Calculated properties

[DD-r²SCAN] beta-Ga2O3 (C2/m), Fe on Ga's site next to Zn on Ga's site, in its lowest form at each charge (remark: the supercell may bias an open shell's anisotropy; not checked against measurements): slope of the formation energy with tensile biaxial strain in the (001) plane (charge -1, Fermi level at the valence band top) = -90 meV/%, slope of the formation energy with tensile strain under uniaxial stress along [100] (charge -1, Fermi level at the valence band top) = -23 meV/%
[hybrid DFT (HSE06)] sapphire (aluminum oxide), lanthanum–lanthanum complex (La_Al–La_Al), in its lowest form at each charge (remark: the supercell may bias an open shell's anisotropy; not checked against measurements): slope of the formation energy with tensile biaxial strain in the (001) plane (charge -1, Fermi level at the valence band top) = -1307 meV/%, slope of the formation energy with tensile strain under uniaxial stress along [100] (charge -1, Fermi level at the valence band top, minimum over orientations) = -503 meV/%, slope of the formation energy with tensile strain under uniaxial stress along [100] (charge -1, Fermi level at the valence band top, maximum over orientations) = -423 meV/%
[DD-r²SCAN] ordered Hf0.5Zr0.5O2 (#7), aluminum–titanium complex (Al_Zr–Ti_Hf), an ordered alloy, in its lowest form at each charge (remark: the pair may not be bound; the supercell may bias an open shell's anisotropy; not checked against measurements): slope of the formation energy with tensile biaxial strain in the (001) plane (charge -3, Fermi level at the valence band top) = -10 meV/%, slope of the formation energy with tensile strain under uniaxial stress along [100] (charge -3, Fermi level at the valence band top) = 12 meV/%
[DD-r²SCAN] alpha-quartz silicon dioxide (#154), boron–magnesium complex (B_Si–Mg_Si), in its lowest form at each charge (remark: the supercell may bias an open shell's anisotropy; not checked against measurements): slope of the formation energy with tensile biaxial strain in the (001) plane (charge 0) = -3 meV/%, slope of the formation energy with tensile strain under uniaxial stress along [100] (charge 0, minimum over orientations) = -49 meV/%, slope of the formation energy with tensile strain under uniaxial stress along [100] (charge 0, maximum over orientations) = 55 meV/%
[hybrid DFT (HSE06)] m-hafnia, calcium–niobium complex (Ca_Hf–Nb_Hf), in its lowest form at each charge (remark: the supercell may bias an open shell's anisotropy; not checked against measurements): slope of the formation energy with tensile biaxial strain in the (001) plane (charge -2, Fermi level at the valence band top) = -194 meV/%, slope of the formation energy with tensile strain under uniaxial stress along [100] (charge -2, Fermi level at the valence band top) = -121 meV/%
[hybrid DFT (HSE06)] bixbyite In2O3 (Ia-3), Al on In's site next to Mo on In's site, in its lowest form at each charge (remark: not checked against measurements): slope of the formation energy with tensile biaxial strain in the (001) plane (charge +3, Fermi level at the valence band top, minimum over orientations) = 88 meV/%, slope of the formation energy with tensile biaxial strain in the (001) plane (charge +3, Fermi level at the valence band top, maximum over orientations) = 122 meV/%, slope of the formation energy with tensile strain under uniaxial stress along [110] (charge +3, Fermi level at the valence band top, minimum over orientations) = 9 meV/%, slope of the formation energy with tensile strain under uniaxial stress along [110] (charge +3, Fermi level at the valence band top, maximum over orientations) = 73 meV/%
[hybrid DFT (HSE06)] monoclinic ZrO2 (P21/c), C on O's site next to La on Zr's site, in its lowest form at each charge (remark: the supercell may bias an open shell's anisotropy; not checked against measurements): slope of the formation energy with tensile biaxial strain in the (001) plane (charge 0) = -216 meV/%, slope of the formation energy with tensile strain under uniaxial stress along [100] (charge 0) = -72 meV/%
[DFT (r2SCAN)] beta-Si3N4 (P63/m), B on Si's site next to Hf on Si's site, in its lowest form at each charge (remark: the supercell may bias an open shell's anisotropy; not checked against measurements): slope of the formation energy with tensile biaxial strain in the (001) plane (charge 0) = -133 meV/%, slope of the formation energy with tensile strain under uniaxial stress along [100] (charge 0, minimum over orientations) = -133 meV/%, slope of the formation energy with tensile strain under uniaxial stress along [100] (charge 0, maximum over orientations) = 16 meV/%
[DFT (r2SCAN)] sinoite (disilicon dinitride oxide), carbon–vacancy complex (C_N–v_O), in its lowest form at each charge (remark: the supercell may bias an open shell's anisotropy; not checked against measurements): slope of the formation energy with tensile biaxial strain in the (001) plane (charge 0) = 161 meV/%, slope of the formation energy with tensile strain under uniaxial stress along [100] (charge 0) = 144 meV/%
[HSEsol] rutile SnO2 (P42/mnm), Pd on Sn's site, in its lowest form at each charge (remark: the supercell may bias an open shell's anisotropy; not checked against measurements): slope of the formation energy with tensile biaxial strain in the (001) plane (charge +1, Fermi level at the valence band top) = 126 meV/%, slope of the formation energy with tensile strain under uniaxial stress along [100] (charge +1, Fermi level at the valence band top) = 25 meV/%
[hybrid DFT (HSE06)] C-type scandia, magnesium–vacancy complex (Mg_Sc–v_O), in its lowest form at each charge (remark: the supercell may bias an open shell's anisotropy; not checked against measurements): slope of the formation energy with tensile biaxial strain in the (001) plane (charge 0, minimum over orientations) = 11 meV/%, slope of the formation energy with tensile biaxial strain in the (001) plane (charge 0, maximum over orientations) = 24 meV/%, slope of the formation energy with tensile strain under uniaxial stress along [110] (charge 0, minimum over orientations) = -9 meV/%, slope of the formation energy with tensile strain under uniaxial stress along [110] (charge 0, maximum over orientations) = 21 meV/%
[DD-r²SCAN] rhombohedral LAO, hafnium–vacancy complex (Hf_Al–v_La), in its lowest form at each charge (remark: rough, as the host's stress is far from linear; the supercell may bias an open shell's anisotropy; not checked against measurements): slope of the formation energy with tensile biaxial strain in the (001) plane (charge -1, Fermi level at the valence band top) = -225 meV/%, slope of the formation energy with tensile strain under uniaxial stress along [100] (charge -1, Fermi level at the valence band top, minimum over orientations) = -174 meV/%, slope of the formation energy with tensile strain under uniaxial stress along [100] (charge -1, Fermi level at the valence band top, maximum over orientations) = 14 meV/%